Calculated properties

[EAM (force field)] Pt2Co4Pd [R3m, No. 160]: single-crystal elastic constant C44 = 60.83 GPa, Poisson's ratio (Hill) = 0.357, speed of sound (longitudinal, polycrystalline) = 4.642 km s⁻¹, aggregate shear-wave velocity VS = 2.191 km s⁻¹, Debye temperature (elastic) = 312.7 K
[PBEsol] Ni2Co4Al3 [P-3m1, No. 164], at the lattice parameters of Ti2Co4Al3: single-crystal elastic constant C44 = 34.11 GPa, maximum spin magnetic moment on a single atom = 1.168 μ_B